Calculated properties

AgCuAl, film with its surfaces parallel to the (100) planes, ≈8 Å thick, Ag → Ni substitution at the outermost Ag sites by LDA → work function 4.6 eV
Au₂In₃Sn (R3̄m), (101̄1)-oriented surface, film thickness 8.0 Å by PBEsol → work function 4.2 eV
FeCo₂Pt₃ (P4/mmm), (110)-oriented surface, film thickness 5.6 Å by PBEsol → work function 5.2 eV
LiZn, film with its surfaces parallel to the (111) planes, thickness: approx. 14 Å by r²SCAN → work function 2.9 eV